DFT results

1. TiWSi4 (C2/m), (001) surface, 14.1 Å film: r2SCAN specific surface energy 1.40 J/m^2
2. V-W compound V9W (P2_1/m, #11), (0 1 0)-oriented surface, 6.3 Å film: SOGGA calculated band gap 0.00 eV
3. ThC, (001) film, about 8 Å thick: PBEsol a-axis length 3.743 Å, mean nearest-neighbour (NN) spacing 2.522 Å, geometric thickness (center to center of the outermost atoms) 5.161 Å
4. SrCa2PdAl3Ge2 (Amm2, #38): HSE06 longitudinal sound velocity vl (polycrystalline) 5.441 km/s, polycrystalline shear wave velocity 3.316 km/s, θD^el 393.1 K
5. Sc2IrCo (Fm-3m), neutral Co-on-Ir antisite, 32-atom cell, from the pure elements: HSE06 (remark: doubtful: it includes the strain energy of another functional's geometry) E_form 1.81 eV
6. uranium cobalt phosphide (UCoP2) (P4/nmm, #129), (1 0 0)-oriented surface, 5.5 Å film: PBEsol specific surface energy 1.89 J/m^2
7. Mg-Rh-Cu compound Mg3RhCu2 (P4/mmm, #123): PBEsol cell volume per atom 14.9 Å3/atom
8. Ta-Rh-Al compound TaRh2Al (I4/mmm, #139), (1 0 0)-oriented surface, 4.0 Å film: LDA DOS near EF (about ±0.2 eV) 1.185 states/eV per atom
9. Ga3As2Sb (P-4m2, #115): MS1 calculated highest occupied to lowest unoccupied eigenvalue gap 0.187 eV
10. MoCoNi2Si5 (Imm2): optPBE-vdW (remark: doubtful: it includes the strain energy of another functional's geometry) formation energy -0.21 eV per atom
11. 15R-zinc(II) sulfide (R3m, #160), substitutional As on the S site (site 1 of 5), 1 in 15: HSE06 calculated widest DOS gap near the Fermi level EF 2.655 eV, calculated highest occupied to lowest unoccupied eigenvalue gap 0.000 eV; vs observed: undoped ZnS (phase not stated): band gap = 3.54 eV (300 K, direct)
12. Hf3Ti2N5 (I4/mmm), (001) surface, 11.0 Å film: r2SCAN work function Φ 2.09 eV
13. strontium palladium tin arsenide (Sr2Pd4Sn3As) (P-4m2, #115), substitutional Ni on the Pd site (site 3 of 3), 1 in 16: HSE06 (remark: doubtful: it includes the strain energy of another functional's geometry) substitutional energy 0.82 eV
14. Sc4BiSb2 (I-42d), Cd substituting for Sb, 1 in 8: r2SCAN substitutional energy 2.04 eV
15. titanium manganese selenide (Ti4MnSe8) (I-4m2, #119), neutral Mn antisite on the Ti site, 26-atom cell, from the pure elements: r2SCAN (remark: doubtful) E_form 1.44 eV
16. barium lanthanum silicide (BaLaSi2) (Cmcm, #63), (1 0 0)-oriented surface, 11.4 Å film: r2SCAN specific surface energy 0.97 J/m^2
17. La-Co-Zn-Bi compound La2CoZnBi (P4/mmm, #123), neutral H interstitial, 30-atom cell: r2SCAN DOS near EF (about ±0.4 eV) 0.345 states/eV per atom
18. ZnSnSiO5 (C2/c, #15): r2SCAN average distance between Si and its 4 nearest neighbours 1.638 Å
19. Pt-Ni-Ga compound Pt2Ni5Ga2 (C2/m, #12): OFR2 DOS near EF (about ±0.2 eV) 1.141 states/eV per atom
20. Cs2AgBiCl6 (caesium silver bismuth chloride) (I4/m, #87), (1 0 0)-oriented surface, 11.3 Å film: PET-OMAD-S (machine-learned potential) specific surface energy 0.21 J/m^2
21. Ta4CoP (P4/mcc), (101) surface, 5.7 Å film: HSE06 DOS near EF (about ±0.2 eV) 0.510 states/eV per atom
22. Mg2GeO4 (magnesium orthogermanate) (Pbam, #55): r2SCAN formation energy -2.49 eV per atom
23. A15 V3Ge (Pm-3n, #223), substitutional Mo on the vanadium site, 16.7% Mo: optPBE-vdW DOS near EF (about ±0.4 eV) 1.131 states/eV per atom
24. yttrium scandium rhodium telluride (Y3ScRh4Te4) (P-43m, #215): HSEsol calculated band gap 0.95 eV